Calculated properties

[scattering in proportion to the density of states in r2SCAN with spin-orbit coupling] Ag3Cs3Sb2 (#166), temperature: 600, doping: 20: Seebeck coefficient with 10²⁰ electrons per cm³ at 600 K, with scattering in proportion to the density of states = -87 μV/K, Seebeck coefficient with 10²⁰ holes per cm³ at 600 K, with scattering in proportion to the density of states = 278 μV/K